elpasolite Cs2NaGdBr6: theory against experiment

Density: calculated: DFT-r2SCAN 4.16 g/cm³; r²SCAN+rVV10 4.3 g/cm³ | experiment: 4.19 g/cm³